Computed values

When the aqueous conversion of [TaO(C4H5O4)(OH)2(H2O)2] (distorted octahedral, singlet, ligand bound by 1 carboxyl O, protonated at carboxyl O) to [Ta(C4H5O4)(OH)4] (octahedral, singlet, ligand bound by 2 carboxyl O, protonated at carboxyl O) (balanced by liquid water; ligand, in any protonation state: succinate) is calculated with r²SCAN-D4/SMD//B3LYP-D4 with no outer waters (remark: not checked against measurements), the change in standard Gibbs free energy at 25 °C is 4.5 kJ mol⁻¹.

We ran r²SCAN on r²SCAN+rVV10 geometries on one NH3 molecule in OSG (SiCOH) with one methyl group per three Si atoms (modeled as Si$_{30}$C$_{10}$O$_{55}$H$_{30}$) (guest in the most stable position of one cell, its centre 2.28 Å from the nearest atom of the empty glass, nearest guest–host pair N–Si at 2.06 Å) (remark: not checked against measurements; the glass is a bond-switching model) and found that its insertion energy (from the gas phase, negative when bound) is -0.32 eV.

We ran PBEsol on r²SCAN+rVV10 geometries on substitutional Sc_Hf defect at the (100) 180° domain wall of Pca2_1 Hf$_{0.5}$Zr$_{0.5}$O$_{2}$ (with the tetragonal pattern reversed and the polar layers in register, cations ordered in planes that alternate along c, charge -1, defect at (0, 0, 0) of the non-polar parent's cell, one defect per 51 Å² of wall, wall moving with oxygen crossing the cation plane) (remark: not checked against measurements; uncorrected for its images' field, which can attract the wall) and found that its activation energy for the domain wall to step through the defect (easier direction) is 0.029 eV, its energy barrier for the DW to step through the point defect, hard direction of motion is 0.177 eV, its overall migration barrier of the domain wall past the defect in the easier direction is 0.187 eV and its highest overall energy barrier for domain-wall motion past the defect in the harder direction is 0.220 eV.

We ran PBE0-D3(BJ) on the gas-phase reaction Se(NHtBu)2 → Se(NH2)(NHtBu) + Me2C=CH2 and found that its magnitude of the imaginary vibrational frequency at the first-order saddle point is 1079 cm⁻¹, its interatomic distance between carbon and hydrogen in the transition state, for the bond that breaks is 1.711 Å, its interatomic distance between nitrogen and carbon in the transition state, for the bond that breaks is 1.572 Å and its length of the incipient N-H bond at the first-order saddle point is 1.138 Å.

When Pca2_1 ZrO$_{2}$:Sn with 6.25% Sn on the cation sublattice and 3.12% uncompensated O vacancies on the O sublattice (zero stress, single Zr$_{30}$Sn$_{2}$O$_{62}$ SQS, single domain, axis 1 ∥ long axis, axis 3 ∥ P (fluorite reference)) is calculated with PBEsol (remark: not checked against measurements), the elastic constant C$_{11}$ is 323 GPa, the elastic constant C$_{22}$ is 327 GPa, the elastic constant C$_{33}$ is 329 GPa, the elastic constant C$_{23}$ is 111 GPa, the elastic constant C$_{13}$ is 95 GPa and the elastic constant C$_{12}$ is 119 GPa.

When the gas-phase dissociative ionization e⁻ + NiF2 → NiF + F⁺ + 2 e⁻ is calculated with PBE0-D3(BJ)//ωB97X-D3(BJ) (remark: not checked against measurements), the thermodynamic threshold energy at 0 K is 22.52 eV.

When gaseous SbHCl2 is calculated with PBE0-D3(BJ), the r(Sb-H) between the central atom and the ligand is 1.717 Å, the r(Sb-Cl) between the central atom and the ligand is 2.344 Å, the IAO partial charge of the central Sb atom is 0.84 e and the QTAIM charge on the central Sb is 1.42 e.

We ran HSE06 on the silver interstitial in monoclinic HfO$_{2}$ and found that its d$_{min}$(Ag–O), q = +3 is 1.95 Å, its d$_{min}$(Ag–O), q = +2 is 2.07 Å, its d$_{min}$(Ag–O), q = +1 is 2.12 Å and its d$_{min}$(Ag–O), q = -1 is 2.12 Å.

When an O guest atom in an interstitial hole of the asymmetric 64° (8 -9 1 12)/(3 2 -5 -18) grain boundary of A3 (hcp) Ru (site ranked 151 of 159 by stability with a machine-learned interatomic potential (1 = most stable), 0.8 solute atoms/nm²) is calculated with RPBE (remark: not checked against measurements), the segregation energy relative to the most stable bulk Ru site (negative = bound) is 0.35 eV.

When cleavage of the Se(NCO)–NCO bond in gas-phase Se(NCO)$_{2}$ is calculated with PBE0-D3(BJ)//ωB97X-D3(BJ) (remark: not checked against measurements), the bond dissociation energy (BDE) at 0 K is 2.48 eV.

When the reaction [CH3O3S]* + Mo(CO)6 → [CH3O3S]Mo(CO)5* + CO at a full inhibitor layer of methanesulfonic acid (bound by MeSO3H + OH* → CH3SO3* + H2O; 3.6 per nm²), less one molecule per cell, on amorphous Al2O3 with 7.2 OH per nm² (1.11 nm² cell) is calculated with ωB97M-V//r²SCAN+rVV10 (remark: not checked against measurements; one patch of a glass that a learned potential made; the slab has a lower form), the apparent activation energy relative to the separated reactants is 0.65 eV, the energy barrier with respect to the adsorbed state is 1.48 eV, the adsorbed-product state energy with respect to the isolated reactants is 0.10 eV and the energy of the separated products relative to the separated reactants is 0.11 eV.

We ran transition-state theory on HSE06-D3(BJ)//r²SCAN+rVV10 on the reaction C5H7O2* + H2O → Hacac + OH* at a full inhibitor layer of acetylacetone (enol) (bound by Hacac + NH2* → C5H7O2* + NH3; 3.4 per nm²) on a-Si$_{3}$N$_{4}$ with 4.3 NH$_{2}$/nm² and 4.3 NH/nm² (supercell area 1.16 nm², p$_{gas}$ = 10 Pa) (remark: r2SCAN+rVV10 missed its lab check on layers' densities and losses; a higher saddle may lie on the way; its edge-sharing tetrahedra may be unusually reactive; one patch of a glass that a learned potential made; the loss may only thin the layer; the slab has a lower form) and found that its log10 of the site-normalised net rate (s⁻¹) at 150 °C, parallel reactions not considered is -7.5, its log10 of the site-normalised net rate (s⁻¹) at 250 °C, parallel reactions not considered is -6.1, its log10 of the site-normalised net rate (s⁻¹) at 350 °C, parallel reactions not considered is -5.1 and its log10 of the site-normalised net rate (s⁻¹) at 450 °C, parallel reactions not considered is -4.4.

When hafnium-site titanium in monoclinic HfZrO$_{4}$ [Pc] (polar orthorhombic phase, Hf and Zr in alternate (001) planes, charge +1, spin 1/2, about C1 symmetry, nucleus: Hf with 7 O at 2.02 to 2.52 Å, 4.66 Å from the atom with the most spin) is calculated with HSE06 (remark: hardly checked against measurements for such a metal; a lower, rearranged state exists; the isotropic part lacks core polarization), the smallest-magnitude principal value of the ¹⁷⁷Hf hyperfine tensor is -0.45 MHz, the intermediate-magnitude principal value of the ¹⁷⁷Hf hyperfine tensor is -3.53 MHz and the largest-magnitude principal value of the ¹⁷⁷Hf hyperfine tensor is -3.62 MHz.

When the gas-phase dissociative electron attachment e⁻ + styrene → Ph + C2H3⁻ is calculated with r²SCAN-D4//ωB97X-D3(BJ) (remark: not checked against measurements), the thermodynamic threshold energy at 0 K is 4.13 eV.

We ran r2SCAN on a Zn atom (bonded to 4 O; 3.54 Å from the defect) at interstitial H (charge +1; as a hydroxyl; nearest metals Zn at 2.3 Å, Zn at 2.4 Å, Zn at 2.5 Å, Zn at 2.6 Å and Zn at 2.7 Å) in amorphous In-Zn oxide (In:Zn = 1:3) (remark: not checked against measurements; a learned potential made the glass; without the cell's charged background, about 0.2 eV higher per unit of positive charge; with the core hole its sign may differ) and found that its initial-state ΔBE(Zn 1s) vs. the Zn mean in the defect-free film is 0.19 eV and its initial-state Zn 1s core-level shift (CLS) from the same atom's binding energy in the pristine structure is 0.01 eV.

When the reaction Si-O + H2O → Si-OH + H-O of one molecule with one Si-O bond in Zn$_{2}$SiO$_{4}$ glass (one representative site: d(Si–O) = 1.65 Å, attacked Si neighbors 4 O, leaving O neighbors 1 Si + 2 Zn, ∠Si–O–X = 117°, 134° from this bond) is calculated with r²SCAN on r²SCAN+rVV10 geometries (remark: barely checked against measurements; a learned potential made the glass; other bonds change too; probably about 0.2 eV too low, to judge by coupled cluster on molecules; the search is unsure in glasses with a metal; the highest of 2 saddles), the transition state energy E$_{TS}$ (referenced to the free gas and pristine glass) is 1.79 eV.

We ran LC-ωPBE-D3(BJ)/SMD//B3LYP-D4 on Ge–Ge oxidation in GeF$_{3}$–GeH$_{3}$ (Ge cluster model) by HO$_{2}$⁻(aq) (3 additional explicit water molecules, 1 M etchant, stepwise oxidation) (remark: this method missed its lab check; no saddle was found, so a constrained structure stands in for it; in ωB97M-V/SMD it lies below a neighboring minimum, so is no barrier from that side) and found that its ΔG‡(TS1) vs. separated reactants (Ge–O formation, 25 °C) is 21.4 kJ mol⁻¹.

We ran r2SCAN on O at the asymmetric 31° grain boundary (-5 -3 4)/(-3 2 1) in θ-CuAl2 (lowest arrangement found, 1.81 solute atoms per nm²) and found that its min. O-Al interatomic distance, d$_{min}$ is 1.78 Å and its mean Voronoi cell volume of solute O is 11.2 Å³.

When the aqueous cleavage of the Si-N bond of SiF2-NH in the ring SiF2NH(SiH2NH)2 (a cluster model of silicon nitride) by acid hydrolysis with H3O⁺ (3 further explicit waters, etchant at 1 mol/L, associative path) is calculated with r²SCAN-D4/SMD//B3LYP-D4 (remark: this method missed its lab check), the ΔG$_{RC}$ relative to isolated reactants (T = 25 °C) is 34.3 kJ mol⁻¹, the ΔG‡(TS1) vs. separated reactants (Si–O formation, 25 °C) is 64.4 kJ mol⁻¹, the G(first intermediate, adduct) − G(separated reactants) at 25 °C is 41.8 kJ mol⁻¹, the Gibbs free energy of the second intermediate (adduct) relative to the separated reactants at 25 °C is 42.5 kJ mol⁻¹, the Gibbs free energy of TS3 (2 H transfers) relative to the separated reactants at 25 °C is 49.0 kJ mol⁻¹ and the ΔG(separated reactants → adduct IM3) at 25 °C is 15.4 kJ mol⁻¹.

When the vacancy-hydrogen pair (V$_\text{Al}$–H$_\text{i}$) in wurtzite AlN (charge -2, atom: N with 3 Al at 1.79 to 1.80 Å, 2.1 Å from the defect) is calculated with r2SCAN, the ground-state partial charge on nitrogen from Bader analysis is -2.32 e and the Δq$_{Bader}$(N) relative to the pristine bulk is 0.08 e.

We ran r2SCAN on a-InGaZnO (In:Ga:Zn = 3:1:1) with one O atom replaced by N (in place of an O atom that was bonded to four In atoms at 2.10, 2.18, 2.23 and 2.40 Å) (remark: a learned potential made the glass; not checked against measurements, and a related check on crystals missed; a single hole may be bound too weakly; one site in one model) and found that its (+/0) donor level below the conduction band is 1.13 eV, its (0/-) acceptor level below the conduction band is 0.68 eV, its (+/0) donor level above the valence band is 0.09 eV and its (0/-) acceptor level above the valence band is 0.55 eV.

When N at the coincidence interface of Ru(0001) with N-terminated TiN(111) (most stable site, one solute atom per 1.01 nm², matched at 16:13 surface cells, rotated by 13.9°, TiN strained by 0.3% and 0.3%) is calculated with r2SCAN (remark: an idealized interface, with no sites tried inside the TiN), the closest N-Ru separation at the solute atom is 1.93 Å, the Bader partial charge of the N impurity atom is -0.88 e and the atomic volume of the N solute (Voronoi) is 12.5 Å³.

We ran ωB97X-D3(BJ) on gaseous GaF3⁻ (doublet, anion of: gallium trifluoride) and found that its mode 1 harmonic frequency (6 modes sorted low to high) is 176 cm⁻¹, its mode 2 harmonic frequency (6 modes sorted low to high) is 178 cm⁻¹, its mode 3 harmonic frequency (6 modes sorted low to high) is 225 cm⁻¹, its mode 4 harmonic frequency (6 modes sorted low to high) is 551 cm⁻¹, its mode 5 harmonic frequency (6 modes sorted low to high) is 560 cm⁻¹ and its mode 6 harmonic frequency (6 modes sorted low to high) is 561 cm⁻¹.

We ran r²SCAN+rVV10 on Al single atom on suspended monolayer h-BN with a single V_B defect (where the atom settles on the sheet) and found that its Bader partial charge of aluminum is 2.47 e, its local magnetic moment on the Al atom from Hirshfeld partitioning is 0.00 μ_B, its net magnetic moment (spin) is 0 μ_B and its shortest aluminum–nitrogen distance is 1.73 Å.

When SiFCH3(ads) → SiCH3(ads) + F(ads) on NiSi(111) with mixed Ni/Si termination is calculated with rev-vdW-DF2 (remark: this method missed its lab check), the activation energy from the adsorbed reactant is 0.46 eV.

When the reaction InCp → C5H4In* + H* (by C-H scission; InCp = (cyclopentadienyl)indium) on clean (110) surface of molybdenum (supercell area 1.12 nm², p$_{gas}$ = 10 Pa) is calculated with transition-state theory on rev-vdW-DF2//r²SCAN+rVV10 (remark: this method missed its lab check on sticking probabilities; a higher saddle may lie on the way; with estimated vibrations), the log10(k_−1/s⁻¹) for the reverse step at 250 °C is 4.9 and the lg of the reactive collision probability at the surface at 250 °C is 0.0.

When outward diffusion of O at the Al/Ni-terminated NiAl(110) surface (the most weakly bound atom of an adsorbed layer of 10.0 O atoms/nm² (7 per cell), with the others left on the surface, from its most stable site 2.15 to 4.3 Å deep to that up to 2.15 Å deep) is calculated with r²SCAN+rVV10 + harmonic transition-state theory on rescaled rev-vdW-DF2 geometries and vibrations (remark: not checked against measurements), the lg(k/s⁻¹) at 200 °C is 6.9, the lg(k/s⁻¹) at 300 °C is 8.0 and the lg(k/s⁻¹) at 400 °C is 8.8.

We ran r²SCAN+rVV10 on one CH4 molecule in OSG network (SiCOH) of composition Si$_{22}$C$_{22}$O$_{33}$H$_{66}$ with as many CH3 groups as silicon atoms (saddle-point configuration at one amorphous cell's bottleneck, nearest atom 1.79 Å from the bottleneck center in the gas-free matrix, minimum penetrant–matrix distance H–O 2.25 Å) (remark: the glass is a bond-switching model; one of the path's saddles is unconfirmed, so the barrier may be too low; a lower path may be missing) and found that its highest harmonic frequency from the guest-only partial Hessian is 3190 cm⁻¹, its guest harm. vib. freq. (2nd highest, glass fixed) is 3180 cm⁻¹, its 3rd highest harmonic frequency from the guest-only partial Hessian is 3160 cm⁻¹, its 4th largest harmonic wavenumber of the guest species with the host immobilized is 3040 cm⁻¹, its 5th largest harmonic wavenumber of the guest species with the host immobilized is 1550 cm⁻¹ and its 6th largest harmonic wavenumber of the guest species with the host immobilized is 1550 cm⁻¹.

We ran B3LYP-D4/C-PCM on the first transition state in the aqueous oxidation of the Si-H bond of Si(GeH3)2(SiH3)-H (a cluster model of SiGe) by HO2⁻ (3 further explicit waters, etchant at 1 mol/L, multistep oxidation; at this point: Si-O forms) and found that its Si–H_LG distance (LG: leaving group) is 1.532 Å, its imaginary frequency (absolute value) is 88 cm⁻¹, its Si-O distance (forming bond) is 2.302 Å and its angle between the forming bond and the leaving-group bond is 177 deg.

We ran LAK on r²SCAN geometries on an O atom (bonded to 3 In and 1 Zn at 2.07 to 2.32 Å) in low-density amorphous InGaZnO$_{4}$ (5.53 g/cm³) (pristine structure from quench run 1) (remark: such values missed their lab check; a learned potential made the glass) and found that its ¹⁷O C_Q is 2.73 MHz.

We ran LAK + Boltzmann transport with a constant relaxation time on hexagonal TiP [P6$_{3}$/mmc] (r2SCAN-relaxed structure) (remark: the same calculation in r2SCAN missed its lab check on Hall coefficients for a constant mean free path; the mean Hall coefficient's sign depends on the scattering that is assumed) and found that its ordinary low-field Hall coefficient R$_{H}$ for B ∥ a at 295 K (negative for electrons) is 1.76 ×10⁻¹⁰ m³/C, its weak-field ordinary Hall constant at 295 K for a c-axis field (positive if hole-like) is -1.51 ×10⁻¹⁰ m³/C and its ordinary R$_{H}$ at 295 K (low-field limit, directional average, negative if electron-like) is 0.667 ×10⁻¹⁰ m³/C.

When L10 PdZn [P4/mmm] (averaged over orientations, single crystal with fully diffuse surfaces) is calculated with RPBE + a Boltzmann size-effect model (remark: not checked against measurements; its bulk resistivity comes from a calculation that missed its lab check), the electrical resistivity as a 5 nm thin film at 295 K is 16.3 μΩ-cm, the electrical resistivity as a 10 nm thin film at 295 K is 10.8 μΩ-cm, the electrical resistivity as a 20 nm thin film at 295 K is 7.75 μΩ-cm and the electrical resistivity as a 50 nm thin film at 295 K is 5.76 μΩ-cm.